DFT results

[AM05] AlIn2LaO6 (R-3): electron effective mass m* = 0.38 m₀
[DFT-r2SCAN] ordered CaAl2Se0.5S3.5 (Pm): electron effective mass m* = 0.81 m₀
[HSE12s] LiCu2SbS4 (I-4): electron effective mass m* = 0.28 m₀
[MS1] Ga2MgSeTe3 (P1) (remark: doubtful): electron effective mass m* = 0.20 m₀
[DFT (LDA)] AlKSe2 (I4/mcm) (remark: doubtful): electron effective mass m* = 0.21 m₀
[DFT-PBEsol] Pb2SeTe2Zn (I-4m2): electron effective mass m* = 0.53 m₀
[r²SCAN+SOC] Cl6MgTlY (P312): electron effective mass m* = 1.26 m₀
[r²SCAN+D3(BJ)] Cl2Mg2S (P-3m1): electron effective mass m* = 0.49 m₀
[DFT-PBEsol] BeHPSr (P3m1): electron effective mass m* = 0.79 m₀
[DFT (LDA)] Hf2Nb3S12V3 (P1) (remark: doubtful): electron effective mass m* = 1.31 m₀
[DFT (LDA)] LiPSn (P3m1) (remark: doubtful: the gap is so narrow that the bands may be inverted): electron effective mass m* = 0.37 m₀
[r²SCAN+D3(BJ)-ATM] ScGaAl2N4 (P3m1): electron effective mass m* = 0.94 m₀
[DFT-PBEsol] Br5MoORb2 (I4mm) (remark: doubtful): electron effective mass m* = 1.26 m₀
[HSE06+D3(BJ)] Ga2Se2S (Cm): electron effective mass m* = 0.20 m₀
[r²SCAN+D3(BJ)-ATM] ordered Mg2Si0.5Ge0.5O4 (I-4): electron effective mass m* = 0.40 m₀
[r²SCAN+D3(BJ)] Al2O11Sn4 (P-1): electron effective mass m* = 0.31 m₀